Simulation summary

Compound, Space group, System, Method, Remark, Defect concentration n_d that lowers κ_L by 10% at 300 K [cm⁻³], Defect concentration n_d that lowers κ_L by 50% at 300 K [cm⁻³]
4H-SiC, P63mc, "substitutional La on the Si site (LaSi), 4H polytype, quasicubic silicon site, -1 charge state, without phonon-electron scattering, orientational average", r2SCAN + T-matrix and Boltzmann transport, this method missed its lab check on dopants that give free carriers; the defect's scattering is probably a little low, 1.7e+18, 3e+19